Computed values

| crystal | space group | system | functional | result |
|---|---|---|---|---|
| Ba3SrTa2O9 | P-3m1, No. 164 | (0001) in-plane biaxial strain of -4.5%, no out-of-plane cell relaxation | DFT (LDA) | electron band mass 0.59 m₀ |
| cubic perovskite CaHfO3 | Pm-3m | - | DFT (LDA) | electron band mass 0.48 m₀ |
| monoclinic Cr3Se4 | - | +1% uniaxial deformation along [010] | MACE-MPA-0 (machine-learned potential) | atomic volume 20.3 Å³ per atom |
| zirconium silicon selenide | P4/nmm, No. 129 | same cell size and shape as ZrSiS | PW91 | theoretical band gap 0.00 eV |